ordered Hg0.2Cd0.8Te (space group R3m, no. 160) by derived from AMSET without the carriers' screening of phonons (r2SCAN's bands fitted to HSE06's, with spin-orbit coupling), and from the phonons' Boltzmann equation (r2SCAN+rVV10) -> peak figure of merit with electrons at 300 K for the calculated lattice 0.0634
LiCuV2O6 (space group R3), temperature: 300 by derived from AMSET without the carriers' screening of phonons (r2SCAN's bands fitted to HSE06's, with spin-orbit coupling), and from the phonons' Boltzmann equation (r2SCAN+U) -> peak figure of merit with electrons at 300 K for the calculated lattice 0.1366
Cd3Se2S (space group Cc, no. 9) by derived from AMSET without the carriers' screening of phonons (r2SCAN's bands fitted to HSE06's, with spin-orbit coupling), and from the phonons' Boltzmann equation (r2SCAN+rVV10) -> peak figure of merit with electrons at 300 K for the calculated lattice 0.0149
ordered GaTe0.25Se0.75 (space group P63mc, no. 186) by derived from AMSET without the carriers' screening of phonons (r2SCAN's bands fitted to HSE06's, with spin-orbit coupling), and from the phonons' Boltzmann equation (r2SCAN+rVV10) -> peak figure of merit with electrons at 300 K for the calculated lattice 0.015
defect chalcopyrite HgIn2Te4 by derived from AMSET without the carriers' screening of phonons (r2SCAN's bands fitted to HSE06's, with spin-orbit coupling), and from the phonons' Boltzmann equation (r2SCAN+rVV10) -> peak figure of merit with electrons at 300 K for the calculated lattice 0.067
Cu2ZnSiTe2S2 (space group C2, no. 5) by derived from AMSET without the carriers' screening of phonons (r2SCAN's bands fitted to HSE06's, with spin-orbit coupling), and from the phonons' Boltzmann equation (r2SCAN+rVV10) -> peak figure of merit with electrons at 300 K for the calculated lattice 0.0522
AgIn3P2Te2 (space group P-4m2) by derived from AMSET without the carriers' screening of phonons (r2SCAN's bands fitted to HSE06's, with spin-orbit coupling), and from the phonons' Boltzmann equation (r2SCAN+rVV10) -> peak figure of merit with electrons at 300 K for the calculated lattice 0.086
Cd4GeSe6 (space group Cc, no. 9) by derived from AMSET without the carriers' screening of phonons (r2SCAN's bands fitted to HSE06's, with spin-orbit coupling), and from the phonons' Boltzmann equation (r2SCAN) -> peak figure of merit with electrons at 300 K for the calculated lattice 0.0601